| crystal | space group | system | theory | remark | result |
|---|---|---|---|---|---|
| SiH4* → SiH3* + H* on F-precovered, Si-terminated TaSi2(10-12) (19.6 F/nm²) | - | slab area 1.53 × 10⁻¹⁴ cm² per cell | RPBE//rev-vdW-DF2 | the layer has a lower arrangement that the search missed; the surface itself rearranges; may include a further rebuilding of the surface; only an estimate, as no saddle converged; a reactant or product has no intact minimum; it binds differently on the clean surface | change in apparent activation energy relative to the clean surface, both measured from the gas phase 3.10 eV |
| reaction Co(tmeda)Cl2* → CoCl2* + tmeda* on Co/Si-terminated CoSi(100) precovered with 10.2 H per nm² | - | 1.56 nm² cell, tmeda: tetramethylethylenediamine | harmonic transition-state theory on rev-vdW-DF2 | this method missed its lab check on clean surfaces' barriers; the barrier may be too high, as the path starts above the reactants' lowest state; only an estimate, as no saddle converged; may be too fast, as any rise to the separated fragments isn't counted | log10 of the forward rate constant in s⁻¹ at 200 °C 8.1; log10 of the forward rate constant in s⁻¹ at 300 °C 9.5; log10 of the forward rate constant in s⁻¹ at 400 °C 10.5; log10(s_r) at 300 °C, with s_r the reactive sticking coefficient without blocking by the layer -0.1 |
| vitreous ZrSiO4 | - | one H2 molecule, at one cell's bottleneck, in a ring of 5 Zr, 2 Si and 7 O atoms, centred 1.37 Å from the nearest atom of the undisturbed glass, closest contact H to O 1.92 Å | r2SCAN on r2SCAN+rVV10 geometries | not checked against measurements; a learned potential made the glass; bonds of the glass change | permeation energy barrier ΔE_perm (top of the easiest pathway through the glass, with the free gas as zero) 1.03 eV; E_TS − E_min for diffusion (TS: highest point of the easiest path through the glass, min: lowest-energy site) 1.06 eV |
| A-La2O3 | - | substitutional hafnium on the lanthanum site next to hydrogen in an interstitial position, charge +2, C1 symmetry, atom: the defect's H, with 1 O, 1 Hf and 2 La as neighbours | r²SCAN | - | Einstein wavenumber ν̃_E in the stiffest direction with the remaining atoms held fixed 3076 cm^-1; middle principal Einstein frequency of the atom with the rest of the lattice held fixed 1073 cm^-1; single-atom vibrational frequency in the softest direction with all other atoms frozen 899 cm^-1 |
| Zn at the Rh(111)‖3C-SiC(111) coincidence interface, SiC being Si-terminated | - | 0.75 nm² of interface per solute atom, surface cell ratio 4:3, relative rotation 30°, residual SiC strain 0.7% / 0.7% | RPBE | not checked against measurements; an idealized interface, with no sites tried inside the SiC | E_seg,min (from a bulk Rh substitutional site, negative if bound) -0.15 eV |
| OH/H-terminated GaAs(110) (one OH on each top-layer Ga, one H on each top-layer As) | - | In atom (in C2H6In; bonded to 2 C, and to 2 O of the surface) of the adsorbed product of the step O-H* + InMe3 → O-InMe2* + CH4, adsorbate coverage of 0.74 per nm² | HSE06 ΔSCF on r2SCAN+rVV10 geometries | its lab check passed, but had no case like this; the surface is metastable, as it has a lower form; its calibration, in a metal, may not carry over; the product may have lower forms | BE(In 3d5/2) relative to E_vac of the surface prior to adsorption (single-line experimental calibration) 448.85 eV |
| single Sn atom adsorbed on the H-passivated Si(100)-2×1 surface with one H per dimer atom | - | - | rev-vdW-DF2 | the same calculation in r2SCAN+rVV10 missed its lab check on metal adatoms | E_b of the adatom relative to the free atom (negative = bound) -2.189 eV |
| antipolar Pbca Hf0.5Zr0.5O2 (100) slab in vacuum (6 cation layers) | - | bare slab biaxially strained by -1.5%, Hf and Zr on alternating cation planes, indices based on a 10.0 × 5.2 × 5.1 Å unit cell | one-shot HSE06 on r2SCAN+rVV10 orbitals and geometries | not checked against measurements; it may have no barrier to the lower form; only metastable | surface energy γ (mean of both faces, relative to the equally strained crystal) 1.91 J/m2; energy difference ΔE relative to the undeformed monoclinic (P21/c) bulk crystal 584.6 meV per cation |
| bond-breaking step that turns adsorbed CH2C(C)NCCHN into adsorbed CHC(C)NCCHN plus hydrogen adatom on Co/Si-terminated CoSi2(110) | - | - | harmonic transition-state theory on RPBE//rev-vdW-DF2 | - | log10 of the forward rate constant in s⁻¹ at 200 °C 7.6; log10 of the forward rate constant in s⁻¹ at 300 °C 8.6; log10 of the forward rate constant in s⁻¹ at 400 °C 9.3; log10 of the site-normalized backward rate constant in s⁻¹ at unit coverages, 300 °C 9.8 |
| TiN(001)/a-Al2O3/TiN(001) MIM structure with 5.2 added oxygen atoms per nm² | - | Al atom (bonded to 3 O at 1.75 to 1.86 Å and 1 N at 1.83 Å; bonded to the added N; 2.9 Å into the amorphous Al2O3 from the electrode's outer plane) at N on O's site (1.9 Å into the amorphous Al2O3 from the electrode's outer plane) in a stack | r2SCAN ΔSCF | atoms' shifts narrowly missed their lab check; one small model of the interface; the stack has a lower, rebuilt form; the oxide's binding energies are probably too high | Al 2p BE (vs. E_F, calibrated to one measured line) 73.58 eV |
| amorphous phase of InGaZnO4 (270 K/ps quench) | - | Ga atom (bonded to 5 O; 3.39 Å from the defect) at two interstitial H from a split H2 (charge 0; as one H on metal and a hydroxyl; the metals nearest to either H are Zn at 1.7 Å, In at 2.1 Å, Zn at 2.5 Å, Zn at 2.5 Å and In at 2.7 Å) | HSE06 on r2SCAN geometries | such values missed their lab check; a learned potential made the glass | ⁷¹Ga quadrupole coupling constant (C_Q) -25.8 MHz |
| Al(CH3)3Cl* fragmentation step giving Al(CH3)2Cl* + CH3* on an Mo(321) slab | - | - | r2SCAN+rVV10//rev-vdW-DF2 | this method puts whole depositions too far uphill | reaction energy for separately adsorbed reactants and products -1.55 eV |
| amorphous In-Ga mixed oxide with a molar In-to-Ga ratio of 2:1 | - | O atom (bonded to 2 In and 1 Ga at 1.89 to 2.04 Å), sample 6, generated by quenching, no defect introduced | LAK on r2SCAN geometries | such values missed their lab check; a learned potential made the glass | ¹⁷O quadrupole coupling C_Q (eQV_zz/h) 5.31 MHz |
| slab of GaN(0001) passivated with OH on ¾ of its uppermost Ga atoms and H2O on the remaining ¼, at an added HCl coverage of 7.6 per nm² | - | periodic surface cell, 1.05 nm² in area | r2SCAN+rVV10 | a rebuilt layer, which a real surface needn't reach; the polar slab has an unscreened field; the starting surface has a lower form | change in vacuum level on surface modification, aligned to the potential in the slab interior 1.30 eV |
| H-saturated 3C-SiC(001) (2×1) surface | - | neutral B atom on Si's site, slab model with a 1.52 nm² lateral cell | rev-vdW-DF2//r2SCAN+rVV10 | r2SCAN+rVV10 missed its lab check; a carrier lies partly on the slab's underside; includes a rearrangement of the surface; may include the trapping of the dopant's carrier | segregation energy to the 3rd atomic layer from the 9th, under a dimer row (negative = energetically favored) 0.10 eV |
| Mo diffusion along the (10-12)[1-210] symmetric tilt grain boundary in hcp Ru | - | - | RPBE | the same calculation in r2SCAN missed its lab check | ΔE for moving the solute from its most stable bulk Ru site to the segregation site (negative = downhill) -0.23 eV |
| amorphous In-Ga-Zn-O (In:Ga:Zn = 1:3:6) | - | O atom (bonded to 2 Ga and 1 Zn; 3.24 Å from the defect) at interstitial H (charge -1; as a hydroxyl; nearest metals Zn at 2.4 Å, In at 2.6 Å, Ga at 2.6 Å, Ga at 2.6 Å and Zn at 2.7 Å) | HSE06 on r2SCAN geometries | such values missed their lab check; a learned potential made the glass; metals trap two of the electrons, and in HSE06 such forms are almost never as stable as charge +1 | ¹⁷O quadrupole coupling C_Q (eQV_zz/h) 5.87 MHz |
| a-SiO2 surface at a coverage of 4.1 OH/nm² | - | band of the bend of OH bonded to Si (the higher in wavenumber of 2 such; one mode per cell) at the reacting site before the step O-H* + HfCl4 → O-HfCl3* + HCl, computational cell 1.5 nm² in area | r2SCAN+rVV10 | such values missed their lab check in r2SCAN+rVV10; one small patch, and a learned potential made the glass | harmonic frequency ω 1078 cm^-1 |
| gas-phase reaction Hf(N(CH3)2)3Cp + cyclo[CH2SiH2CH2SiH2] → Hf(CH2SiH2CH2SiH2(cyclo[CHCHCHCHCH]))(N(CH3)2)3 | - | second reactant: a molecular model of a carbosilane ring of two Si; surface modeled: a low-k organosilicate | ωB97X-D3(BJ) | another of the model's groups binds in the highest saddle, which may lie too low | Δ‡S at 298 K and 1 bar (singlet PES, referenced to separated reactants) -196.2 J/(mol K); zero-point energy correction to the activation enthalpy from separated reactants (singlet pathway) 6.3 kJ/mol |
| gas-phase dissociative ionization e⁻ + AcOnBu → nBu⁺ (rearranged) + OAc + 2 e⁻ | - | parent molecule: butyl acetate | CCSD(T)//ωB97X-D3(BJ) | - | thermochemical onset at 0 K 10.98 eV |
| an N dangling bond (backed by three Ga) with S in place of the N near the interface of SiO2 on the polar faces of Al0.25Ga0.75N | - | 1.1 Å into the Al0.25Ga0.75N from interface 2, the N face, (000-1), of Al0.25Ga0.75N against SiO2 | TASK | one site in one model; a metastable level in HSE06; the defect moves or rebonds away from this site; the same calculation in HSE06 missed its lab check | energy of the +2/+1 transition level relative to the valence-band edge of Al0.25Ga0.75N 1.00 eV |
| reaction HBr* → Br* + H* on Al-terminated Al3Ta(110) precovered with 7.2 Br per nm² | - | slab area 1.4 × 10⁻¹⁴ cm² per cell | RPBE//rev-vdW-DF2 | the surface itself rearranges; the layer has a lower arrangement that the search missed; may include a further rebuilding of the surface; the saddle is mainly another motion than the bond's breaking | activation energy from the adsorbed reactant 0.92 eV |
| short-circuited CoSi2(001)/Hf0.5Zr0.5O2(001)/CoSi2(001) capacitor with a ferroelectric Pca2_1 film and Si-terminated electrodes | - | 8 cation planes thick, ordered alloy, fluorite-type CoSi2 strained to fit the film, abrupt single-domain model, polarization counted from cubic fluorite, with 1/2 O removed for each outermost cation at its top interface, at the bottom electrode | PBEsol on r2SCAN+rVV10 geometries | the same calculation in r2SCAN+rVV10 missed its lab check; the electrode is strained by up to 5.1%; includes any change in the interface's bonding | n-type Schottky barrier for P away from the electrode relative to P toward it -0.11 eV |
| InP | F-43m | interstitial copper at the 90° Shockley partial with an indium core, Burgers vector 1/6⟨112⟩, line along ⟨110⟩, glide plane (111), core structure: glide set, with the double-period reconstruction, one defect per 16.7 Å of line | HSE06 on r2SCAN geometries | the same calculation in r2SCAN missed its lab check in Si; includes the potential of a charged line, which depends on the cell | E_b to the dislocation (E_b > 0 attractive), E_F − E_VBM = 0.82 eV 0.80 eV; E_b to the dislocation (E_b > 0 attractive), E_F − E_VBM = 1.35 eV 0.80 eV |
| Se on S's site beside a vacancy of S in the same plane in free-standing monolayer 2H-WS2 | - | - | rev-vdW-DF2 | - | favored charge state with the Fermi energy at the gap centre 0.00 e |
| amorphous In-Ga-Zn-O (In:Ga:Zn = 1:2:1) | - | O atom (bonded to 2 In and 1 Ga; 3.62 Å from the defect) at interstitial H (charge -1; as a hydroxyl; nearest metals Ga at 2.4 Å, Ga at 2.5 Å, In at 3.1 Å, Ga at 3.3 Å and Ga at 3.3 Å) | r²SCAN | not checked against measurements; a learned potential made the glass; metals trap two of the electrons, and in HSE06 such forms are almost never as stable as charge +1; includes a lasting rearrangement of the glass; without the cell's charged background, about 0.2 eV higher per unit of positive charge; with the core hole its sign may differ | initial-state ΔBE(O 1s) vs. the O mean in the defect-free film -0.27 eV; initial-state O 1s core-level binding energy shift relative to the same atom in the defect-free structure -0.16 eV |
| outward O diffusion at the mixed Si/Ti-terminated (131) surface of C54-TiSi2 | - | axes a < b < c, the most weakly bound atom of an adsorbed layer of 5.4 O atoms/nm² (4 per cell), with the others left on the surface, from its most stable site 2.15 to 4.3 Å deep to that up to 2.15 Å deep | rev-vdW-DF2 | not checked against measurements | energy barrier for the entire pathway, neglecting zero-point vibrational energy 0.05 eV; ZPE correction to the activation energy -0.02 eV; ν_0(300 °C) 5.4e+12 s⁻¹ |
| cleavage of the In–N bond by HF in water for the In(OH)2(H2O)-NHIn(OH)2(H2O) cluster model of InN | - | 3 added explicit waters, c(etchant) = 1 mol/L, via initial addition of the new group to the metal | ωB97M-V/SMD//B3LYP-D4 | this method missed its lab check; includes the metal's uptake of water; the metal may hold too few waters; forms with a further bridge, which can be much lower, were left out | electronic energy change on forming the reactant complex from the isolated reactants -135.4 kJ/mol; electronic energy of TS2 (In-N bond cleavage and H transfer) relative to the separated reactants -77.0 kJ/mol |
| amorphous Al2O3 on amorphous In3GaZn2O8 | - | O atom (bonded to 1 Zn at 1.88 Å, 1 Ga at 1.92 Å and 1 In at 2.05 Å; 1.7 Å from the defect's centre; 5.9 Å into the amorphous In3GaZn2O8 from the interface) at an O vacancy (charge +2; 6.8 Å into the amorphous In3GaZn2O8 from the interface) in a stack | HSE06 ΔSCF | atoms' shifts narrowly missed their lab check; one small model of the interface; includes a wider rearrangement of the stack; an unsure alignment | E_B(O 1s, with defect) − E_B(O 1s, same atom without defect) -0.25 eV |
| Ta2N | P-31m | potassium diffusion via vacancies, at a Ta lattice site with a paired Ta vacancy, rich limits bounded by the pure elements or by spontaneously forming vacancies, no competing compounds included | r²SCAN | this method missed its lab check; diffusion in real samples may be far faster | activation energy of diffusion with equilibrium vacancies, Ta-rich 6.07 eV; activation energy of diffusion with equilibrium vacancies, N-rich 4.53 eV |
| clean β-Ga2O3(010) | - | ligand transfer O* + COF2 → O-COF* + F*, which hands F to a top Ga atom (originally bonded to 3 O), periodic surface cell, 1.37 nm² in area | RPBE//r2SCAN+rVV10 | not checked against measurements; the surface is metastable, as it has a lower form | reactant adsorption energy before reaction (negative means binding) 0.02 eV; reaction energy with the separated reactants as the zero of energy -2.58 eV |
| F_O substitutional defect in the TiN(001)/m-HfO2(010)/TiN(001) heterostructure with 7.5 O/nm² in excess | - | site in the monoclinic-phase HfO2 film with 3 Hf bonds, 4.5 Å from the electrode's outermost plane at interface 1, 9.4×10¹³ cm⁻² | r²SCAN | one site in one model | ΔN_Bader of the electrode due to the defect (positive for electrons gained) 0.37; net Bader charge of the F atom -0.81 e; shortest bond length of the F atom, to Hf 2.200 angstrom |